Simulation summary

Fe1 Mn1 Si4 W2 [Pmm2, No. 25], 1 + 1 superlattice / PBEsol / average distance from Fe to its 7 nearest neighbors: 2.484 angstrom